Simulation summary

| Crystal | System | Theory | Electron band mass [m0] |
|---|---|---|---|
| Sn2BiPCl2 | sheet | GGA-PBEsol | 0.09 |